DFT results

We ran r2SCAN+rVV10 on atomic Cl adsorbed on GaN(10-10), with one F on each top Ga and one H on each top N (adsorbate density 1.01 nm^-2) and found that its E<sub>def</sub>(surface) is 0.03 eV, its adsorbate-surface interaction energy relative to the deformed fragments is -0.44 eV, its ΔE<sub>c</sub>,nl on adsorption (nonlocal dispersion term) is -0.12 eV, its adsorption ΔZPE is 0.01 eV and its maximum adsorbate vibrational wavenumber (harmonic approximation) is 103 cm^-1.
We ran r2SCAN with semicore states on an O atom (bonded to 2 In and 2 Zn at 1.90 to 2.17 Å) in low-density amorphous InGaZnO<sub>4</sub> (5.24 g/cm³) (pristine, quenched model 6) (remark: such values missed their lab check; a learned potential made the glass) and found that its ¹⁷O quadrupole coupling constant (C_Q) is 2.03 MHz.
When the reaction Hacac → acac* + H* (by O-H scission; Hacac = acetylacetone (enol)) on clean (110) surface of molybdenum (surface cell area 1.12 nm²) is calculated with rev-vdW-DF2//r2SCAN+rVV10 (remark: not checked against measurements), the reaction energy to the adsorbed products, relative to the separated reactants is -3.35 eV.
We ran transition-state theory on HSE06-D3(BJ)//r2SCAN+rVV10 on the reaction O-[C3H9Si]* + Ru(EtCp)2 → O-Ru(EtCp)* + [C3H9Si]EtCp (Ru(EtCp)2 = bis(ethylcyclopentadienyl)ruthenium) at a full inhibitor layer of (dimethylamino)trimethylsilane (bound by SiMe3(NMe2) + H* → SiC3H9* + C2H7N; 3.4 per nm²), less one molecule per cell, on (2×1)-reconstructed Si(100) with each dimer capped by one OH and one H (OH groups all on the same side of the row) (A = 1.18 nm², P = 10 Pa) (remark: not checked against measurements; from a constrained structure, not a true saddle; with estimated vibrations) and found that its log k (base 10, k in s⁻¹) for the surface reaction from the adsorbed state at 250 °C is -39.2.
We ran CCSD(T)//ωB97X-D3(BJ) on electron ionization of gaseous CF<sub>3</sub>CF<sub>2</sub>CH<sub>3</sub> with neutral loss of CH<sub>3</sub>CF<sub>2</sub> to leave CF<sub>3</sub>⁺ and 2 free electrons (parent molecule: 1,1,1,2,2-pentafluoropropane) and found that its 0 K thermochemical threshold energy is 13.19 eV.
When CN* on Al-terminated Al<sub>3</sub>Ta(110) is calculated with rev-vdW-DF2, the total net Bader charge summed over the adsorbate atoms is -1.88 e, the work function change upon adsorption at one adsorbate per 1.4 nm² is 0.10 eV and the wavenumber of the stiffest harmonic adsorbate mode is 1469 cm^-1.
When the reaction HfCl4 → HfCl3* + Cl* at a full inhibitor layer of acetylacetone (enol) (bound by Hacac → C5H7O2* + ½ H2; 2.5 per nm²) on clean (0001) surface of ruthenium (A = 1.57 nm², P = 10 Pa) is calculated with transition-state theory on r2SCAN+rVV10 (remark: not checked against measurements; the inhibitors move aside, over an unknown barrier; the product can fall back, so it assumes a further step that takes 1 s; with estimated vibrations), the common logarithm of the net per-site reaction rate in s⁻¹ at 150 °C, competition from other reactions ignored is -2.8, the common logarithm of the net per-site reaction rate in s⁻¹ at 250 °C, competition from other reactions ignored is -3.5 and the common logarithm of the net per-site reaction rate in s⁻¹ at 350 °C, competition from other reactions ignored is -5.0.
When an O vacancy (charge +1; the missing O was bonded to 1 In and 2 Ga; nearest metals Ga at 1.8 Å, Ga at 1.9 Å, In at 2.2 Å, Ga at 3.0 Å and Ga at 3.2 Å) in amorphous 1:4:1 indium-gallium-zinc oxide is calculated with HSE06 on r2SCAN geometries (remark: not checked against measurements; a learned potential made the glass; this form is never the stable one in HSE06), the standard deviation of the complete electron paramagnetic resonance line shape from hyperfine coupling to indium, gallium and hydrogen nuclei is 50.8 mT, the standard deviation of the complete electron paramagnetic resonance line shape from hyperfine coupling to all indium, gallium and hydrogen nuclei but the single largest contributor is 22.5 mT and the spin delocalization (participation ratio, fraction of the ~170-atom cell) is 0.043.